DFT results

DFT (r2SCAN) predicts that vanadium (V, which isn't a vacancy) on Si's site in alpha-quartz SiO2 (P3221) (in its lowest form at each charge) (remark: the supercell may bias an open shell's anisotropy; not checked against measurements) has a linear strain dependence of the formation energy under in-plane biaxial tension on (001), defect charge -1, Fermi level pinned at the valence band edge of -68 meV/%, a rate of change of the formation energy with uniaxial-stress tensile strain along [100], q = -1, Fermi energy at the valence band edge, lowest value over orientations of -43 meV/% and a max ∂E_form/∂ε for [100] uniaxial stress, tension positive, maximum taken over orientations, charge state q = -1, εF = VBM of 1 meV/%. hybrid DFT (HSE06) predicts that Li on Zn's site next to Zn on Ga's site in InGaZnO4 (P2/m) (with its cations ordered, in its lowest form at each charge) (remark: the supercell may bias an open shell's anisotropy; not checked against measurements) has a linear strain dependence of the formation energy under in-plane biaxial tension on (001), defect charge -1, Fermi level pinned at the valence band edge of -40 meV/% and a ∂E_form/∂ε for [100] uniaxial loading with free lateral relaxation, tensile strain positive, charge -1, Fermi energy at the VBM of -6 meV/%. DFT (r2SCAN) predicts that Si on Hf's site next to a vacancy of O in HfO2 (Pca21) (in its lowest form at each charge) (remark: the supercell may bias an open shell's anisotropy; not checked against measurements) has a linear strain dependence of the formation energy under in-plane biaxial tension on (001), defect charge +1, Fermi level pinned at the valence band edge of 88 meV/% and a ∂E_form/∂ε for [100] uniaxial loading with free lateral relaxation, tensile strain positive, charge +1, Fermi energy at the VBM of -33 meV/%. hybrid DFT (HSE06) gives a substitutional palladium impurity at the zirconium site (PdZr) in m-zirconium oxide (most stable geometry for each charge state) (remark: the supercell may bias an open shell's anisotropy; not checked against measurements) a linear strain dependence of the formation energy under in-plane biaxial tension on (001), defect charge -1, Fermi level pinned at the valence band edge of -48 meV/% and a ∂E_form/∂ε for [100] uniaxial loading with free lateral relaxation, tensile strain positive, charge -1, Fermi energy at the VBM of -59 meV/%.